DFT results

B2GP-PLYP-D3(BJ)//ωB97X-D3(BJ) gives the gas-phase dissociative ionization e⁻ + BCl(NH2) → BCl⁺ + NH2 + 2 e⁻ (remark: not checked against measurements) a thermodynamic energy threshold E_thr at 0 K of 13.88 eV.

B2GP-PLYP-D3(BJ)//ωB97X-D3(BJ) predicts that the gas-phase dissociative ionization e⁻ + RuO4 → RuO3 + O⁺ + 2 e⁻ (remark: not checked against measurements) has a thermodynamic energy threshold E_thr at 0 K of 18.09 eV.

r2SCAN-D4//ωB97X-D3(BJ) predicts that the gas-phase dissociative ionization e⁻ + MoO2(NMe2)2 → MoO2(NMe2)⁺ + NMe2 + 2 e⁻ (remark: not checked against measurements) has a thermodynamic energy threshold E_thr at 0 K of 11.12 eV.

ωB97M-V//ωB97X-D3(BJ) gives the gas-phase dissociative electron attachment e⁻ + In(EtCp)Me2 → In(EtCp)Me⁻ (rearranged) + CH3 (remark: not checked against measurements) a thermodynamic energy threshold E_thr at 0 K of 0.76 eV.

CCSD(T)//ωB97X-D3(BJ) predicts that the gas-phase DEA reaction e⁻ + InBr → In + Br⁻ (remark: not checked against measurements) has a thermodynamic energy threshold E_thr at 0 K of 0.56 eV.

ωB97M-V//ωB97X-D3(BJ) gives the gas-phase dissociative ionization e⁻ + TiHCl → TiCl + H⁺ + 2 e⁻ (remark: not checked against measurements) a thermodynamic energy threshold E_thr at 0 K of 16.30 eV.

PBE0-D3(BJ)//ωB97X-D3(BJ) predicts that the gas-phase ion-pair formation e⁻ + AlMe(NCO) → Al(NCO)⁺ + CH3⁻ + e⁻ (remark: not checked against measurements) has a thermodynamic energy threshold E_thr at 0 K of 10.72 eV.

B2GP-PLYP-D3(BJ)//ωB97X-D3(BJ) predicts that the gas-phase electron-impact dissociative ionization e + PCl2 → PCl⁺ + Cl + 2e (remark: not checked against measurements) has a thermodynamic energy threshold E_thr at 0 K of 12.39 eV.